DFT results

Task: estimate the GGA-PBEsol result for Sr5CaAg4Hg2 in #12 (same cell size and shape as Sr5CaAg4Zn2) (remark: without LO-TO splitting).
Answer: highest-frequency Γ mode without LO–TO splitting 161 cm-1

Q: What does LDA (VWN) give for RhCu2Al in #123?
A: The average DOS within approximately ±0.2 eV of the Fermi level is 0.240 states/eV per atom and the Fermi-surface average of vF is 6.456 10⁵ m/s.